{"formula": "Sc₆PS₄", "sg": "Cmcm, orthorhombic", "xc": "r2SCAN meta-GGA", "states at the Fermi level [per eV per atom]": 0.53}
{"formula": "CaLa2Co4Ga2", "sg": "C2/m", "xc": "r2SCAN meta-GGA", "states at the Fermi level [per eV per atom]": 0.44}
{"formula": "Y₃Ag₃Al₈", "sg": "Immm, orthorhombic", "xc": "r2SCAN meta-GGA", "states at the Fermi level [per eV per atom]": 0.30}
{"formula": "Ba2PdAg2", "sg": "C2/m", "xc": "r2SCAN meta-GGA", "states at the Fermi level [per eV per atom]": 0.50}
{"formula": "TaPd5Au2", "sg": "I4/mmm", "xc": "r2SCAN meta-GGA", "states at the Fermi level [per eV per atom]": 0.37}
{"formula": "La₂AgAl₃", "sg": "P6₃/mmc, hexagonal", "xc": "r2SCAN meta-GGA", "states at the Fermi level [per eV per atom]": 0.52}
{"formula": "EuNi₉In₂", "sg": "P4/mbm, tetragonal", "xc": "r2SCAN meta-GGA", "states at the Fermi level [per eV per atom]": 0.81}
{"formula": "Sr₂PtAu₂", "sg": "C2/m, monoclinic", "xc": "r2SCAN meta-GGA", "states at the Fermi level [per eV per atom]": 0.31}
{"formula": "BaPd₃Al₂", "sg": "P6/mmm, hexagonal", "xc": "r2SCAN meta-GGA", "states at the Fermi level [per eV per atom]": 0.26}
{"formula": "FeSn₃", "sg": "I4₁/acd, tetragonal", "xc": "r2SCAN meta-GGA", "states at the Fermi level [per eV per atom]": 0.41}
{"formula": "Zr4FeAg", "sg": "P4/mcc", "xc": "r2SCAN meta-GGA", "states at the Fermi level [per eV per atom]": 0.77}
{"formula": "La₆PtAs₂", "sg": "P6̄2m, hexagonal", "xc": "r²SCAN+rVV10", "states at the Fermi level [per eV per atom]": 0.79}
{"formula": "Lu₂RhIr", "sg": "Fm3̄m, cubic", "xc": "r2SCAN meta-GGA", "states at the Fermi level [per eV per atom]": 0.30}
{"formula": "VMo₃Ga₂C₂", "sg": "P3m1, trigonal", "xc": "r2SCAN meta-GGA", "states at the Fermi level [per eV per atom]": 0.53}
{"formula": "MnCuAu₂", "sg": "I4/mmm, tetragonal", "xc": "r2SCAN meta-GGA", "states at the Fermi level [per eV per atom]": 0.31}
{"formula": "Ag₈InGa₄", "sg": "C2/m, monoclinic", "xc": "r2SCAN meta-GGA", "states at the Fermi level [per eV per atom]": 0.32}